{"formula": "NiRhF6", "sg": "R-3", "xc": "HSEsol", "calculated ε(lowest unoccupied) − ε(highest occupied) [eV]": 1.839, "largest atomic spin magnetic moment [Bohr magnetons]": 1.794}